DFT results

| formula | system | method | remark | result |
|---|---|---|---|---|
| amorphous SiO2 with 4.1 OH per nm² | reaction O-H* + MoOF4 → O-MoOF3* + HF at a full inhibitor layer of (dimethylamino)trimethylsilane (bound by SiMe3(NMe2) + H* → SiC3H9* + C2H7N; 2.8 per nm²), less one molecule per cell,, 1.45 nm² cell, gas at 10 Pa | transition-state theory on rev-vdW-DF2//r2SCAN+rVV10 | not checked against measurements; one patch of a glass that a learned potential made; the slab has a lower form; with estimated vibrations | log10(r_net / s⁻¹) per site at 250 °C, competing reactions neglected -3.0; log10(r_net / s⁻¹) per site at 400 °C, competing reactions neglected -2.3; log10(r_net / s⁻¹) per site at 550 °C, competing reactions neglected -1.9 |
| amorphous Si3N4 surface with 4.3 NH2 nm⁻² and 4.3 NH nm⁻² | reaction Mo(CO)6 → MoC6O6(NH2)* (in which the surface's Si-N bond parts, with what it took from the surface in brackets) at a full inhibitor layer of butyltrihydroxysilane (bound by Si(nBu)(OH)3 + NH2* → SiC4H11O3* + NH3; 3.4 per nm²), A = 1.16 nm², P = 10 Pa | transition-state theory on optB88-vdW//r2SCAN+rVV10 | not checked against measurements; from a constrained structure, not a true saddle; its edge-sharing tetrahedra may be unusually reactive; one patch of a glass that a learned potential made; the final products' energy is unknown; the slab has a lower form; with estimated vibrations | log10(r_net / s⁻¹) per site at 150 °C, competing reactions neglected -45.7; log10(r_net / s⁻¹) per site at 250 °C, competing reactions neglected -37.1; log10(r_net / s⁻¹) per site at 350 °C, competing reactions neglected -31.1 |
| amorphous HfO2 with 6.7 OH per nm² | reaction O-H* + HfCl4 → O-HfCl3* + HCl at a full inhibitor layer of hexanethiol (bound by HexSH + OH* → C6H13S* + H2O; 4.2 per nm²), less one molecule per cell,, 1.19 nm² cell, gas at 10 Pa | transition-state theory on HSE06-D3(BJ)//r2SCAN+rVV10 | not checked against measurements; a higher saddle may lie on the way; an unconfirmed saddle; one patch of a glass that a learned potential made; the separated products may be too high; with estimated vibrations | log10(r_net / s⁻¹) per site at 150 °C, competing reactions neglected 3.4; log10(r_net / s⁻¹) per site at 250 °C, competing reactions neglected 4.1; log10(r_net / s⁻¹) per site at 350 °C, competing reactions neglected 4.1 |
| bare ruthenium(0001) | reaction Ru(tmm)(CO)3 → Ru(tmm)(CO)2* + CO* (Ru(tmm)(CO)3 = tricarbonyl(trimethylenemethane)ruthenium) at a full inhibitor layer of pyridine (bound by pyridine → pyridine*; 2.5 per nm²), A = 1.57 nm², P = 10 Pa | transition-state theory on rev-vdW-DF2//r2SCAN+rVV10 | not checked against measurements; from a constrained structure, not a true saddle; the inhibitors move aside, over an unknown barrier; the top may be a constrained point on the way into the layer; with estimated vibrations | log10(r_net / s⁻¹) per site at 150 °C, competing reactions neglected -14.6; log10(r_net / s⁻¹) per site at 250 °C, competing reactions neglected -12.1; log10(r_net / s⁻¹) per site at 350 °C, competing reactions neglected -10.4 |
| amorphous Al2O3 film surface with an areal OH density of 7.2/nm² | reaction Ru(tmm)(CO)3 → Ru(tmm)(CO)2* + CO (Ru(tmm)(CO)3 = tricarbonyl(trimethylenemethane)ruthenium) at a full inhibitor layer of (dimethylamino)trimethylsilane (bound by SiMe3(NMe2) + H* → SiC3H9* + C2H7N; 2.7 per nm²), less one molecule per cell,, A = 1.11 nm², P = 10 Pa | transition-state theory on optB88-vdW//r2SCAN+rVV10 | not checked against measurements; one patch of a glass that a learned potential made; the slab has a lower form; with estimated vibrations | log10(r_net / s⁻¹) per site at 150 °C, competing reactions neglected -10.3; log10(r_net / s⁻¹) per site at 250 °C, competing reactions neglected -8.4; log10(r_net / s⁻¹) per site at 350 °C, competing reactions neglected -7.2 |
| bare tungsten(110) | reaction [S]* + HfCl4 → Cl* + [S]HfCl3* at a full inhibitor layer of 1,2-ethanedithiol (bound by ethanedithiol → C2H4* + 2 S* + H2; 2.0 per nm²), A = 1.48 nm², P = 10 Pa | transition-state theory on rev-vdW-DF2//r2SCAN+rVV10 | not checked against measurements; the product can fall back, so it assumes a further step that takes 1 s; with estimated vibrations | log10(r_net / s⁻¹) per site at 150 °C, competing reactions neglected -4.4; log10(r_net / s⁻¹) per site at 250 °C, competing reactions neglected -6.3; log10(r_net / s⁻¹) per site at 350 °C, competing reactions neglected -7.5 |